Computed values

| Crystal | Symmetry | Case | Method | Result |
|---|---|---|---|---|
| ordered NbI₂.₅Br₀.₅ | #59 | (001)-oriented surface | r²SCAN+rVV10 | surface energy 0.1 J/m² |
| In8GaPb2 | C2/m | - | r2SCAN | shear modulus 6 GPa; Young's modulus 17 GPa |
| Rb₇NbBi₂Sb₂ | #74 | - | r²SCAN+rVV10 | shear modulus 5 GPa; Young's modulus 13 GPa |
| Rb2LiSbF6 | Fm-3m | - | r2SCAN | quadrupole coupling of ¹²¹Sb 0.00 mm/s |
| CdGa₆As₄Se₄ | #111 | (103)-oriented surface | r²SCAN+rVV10 | surface energy 0.8 J/m² |
| Na₁₁AgAl₄F₂₄ | #146 | - | r2SCAN | largest longitudinal piezoelectric stress coefficient 2.30 C/m²; largest longitudinal piezoelectric voltage coefficient 307.6 mV m/N; largest coupling of a longitudinal thickness vibration 44.9 % |
| Ta₂VO₆ | #136 | - | HSEsol | calculated least direct gap 1.47 eV; density 8.30 g/cm³; energy above competing phases -41 meV/atom |
| Cu₃Ga₂VO₆ | #193 | - | r²SCAN+U | frequency of the strongest infrared line 427 cm⁻¹; strength of the strongest infrared line 3565 km/mol per formula unit; strength per volume of all the infrared lines 50.67 km/mol per Å³; share of the strongest infrared line in the strength of all 53 %; highest vibration at Γ, without the longitudinal shift 755 cm⁻¹ |